F-covered Rh(111) (9.1 F atoms per nm² on the terrace), etch step *RhF + *F → RhF2(g) (the Rh is an adatom, and takes F from the terrace), surface unit cell of 0.99 nm² | r2SCAN+rVV10 (remark: r2SCAN+rVV10's magnetism here may be an artefact) | Rh-F separation at the saddle point (bond formed in the reaction): 2.79 Å | length of the shortest of 3 scissile Rh-F bonds in the transition-state geometry: 2.02 Å | Rh–F separation at the saddle point (longest of 3 bonds broken in the reaction): 2.54 Å | lower bound on the magnitude of the transition-state imaginary frequency: 111 cm^-1